Computed values

the Ge(SiH₃)₃-OH + OH⁻ Ge-O bond-cleavage step in water, on a cluster model of SiGe (3 additional explicit H₂O, etchant at 1 mol L⁻¹, associative reaction path) was studied in ωB97M-V/SMD//B3LYP-D4 (remark: this method missed its lab check; the change with temperature is unreliable), where its ΔG‡ at 80 °C (maximum rise in G from the reactants or any prior minimum) equals 39.4 kJ mol⁻¹ and its base-10 logarithm of the per-bond Eyring rate in s⁻¹ at 80 °C and an etchant concentration of 1 mol L⁻¹ equals 7.0.

Si(OH)₃-OH + OH⁻ in water (Si-O bond cleavage) (no additional explicit H2O molecules, 1 mol/L etchant, associative route) was studied in ωB97M-V/SMD//B3LYP-D4 (remark: this method missed its lab check; the change with temperature is unreliable; with so few waters the barrier may be far off), where its ΔG‡ at 80 °C (maximum rise in G from the reactants or any prior minimum) equals 56.2 kJ mol⁻¹ and its base-10 logarithm of the per-bond Eyring rate in s⁻¹ at 80 °C and an etchant concentration of 1 mol L⁻¹ equals 4.6.

Ti–O bond cleavage in TiF₃-OTi(OH)₃ (a cluster model of TiO₂) by HF together with H₃O⁺ in aqueous solution (1 M pre-complexed etchant, +3 explicit H2O, new metal-ligand bond forms first) was studied in ωB97M-V/SMD//B3LYP-D4 (remark: this method missed its lab check; the change with temperature is unreliable; the metal has fewer neighbors than in many solids, so may react far more easily than its film; the metal may hold too few waters; ωB97M-V's barriers on metals are below measured ones; forms with a further bridge, which can be much lower, were left out), where its ΔG‡ at 80 °C (maximum rise in G from the reactants or any prior minimum) equals 50.3 kJ mol⁻¹ and its base-10 logarithm of the per-bond Eyring rate in s⁻¹ at 80 °C and a pre-associated etchant concentration of 1 mol L⁻¹ equals 5.4.

Within ωB97M-V/SMD//B3LYP-D4, the reaction of H₂O₂ with Zr(OH)F₂–OZr(OH)₃ (model compound for ZrO₂) in water that cleaves the Zr–O linkage but not the reagent's O–O bond (3 additional explicit water molecules, 1 M etchant, pathway in which the metal first binds the incoming group) (remark: this method missed its lab check; the change with temperature is unreliable; the metal has fewer neighbors than in many solids, so may react far more easily than its film; the metal may hold too few waters; ωB97M-V's barriers on metals are below measured ones; forms with a further bridge, which can be much lower, were left out) is found to have a ΔG‡ at 80 °C (maximum rise in G from the reactants or any prior minimum) of 67.4 kJ mol⁻¹ and a base-10 logarithm of the per-bond Eyring rate in s⁻¹ at 80 °C and an etchant concentration of 1 mol L⁻¹ of 2.9.

Within ωB97M-V/SMD//B3LYP-D4, the aqueous cleavage of the Ti-O bond of TiF3-OSi(OH)3 (a cluster model of a silicate of Ti) by OH⁻ (3 further explicit waters, etchant at 1 mol/L, hydrolysis) (remark: this method missed its lab check; the change with temperature is unreliable; the metal has fewer neighbors than in many solids, so may react far more easily than its film; the metal may hold too few waters; ωB97M-V's barriers on metals are below measured ones; forms with a further bridge, which can be much lower, were left out) is found to have a ΔG‡ at 80 °C (maximum rise in G from the reactants or any prior minimum) of 25.7 kJ mol⁻¹ and a base-10 logarithm of the per-bond Eyring rate in s⁻¹ at 80 °C and an etchant concentration of 1 mol L⁻¹ of 9.1.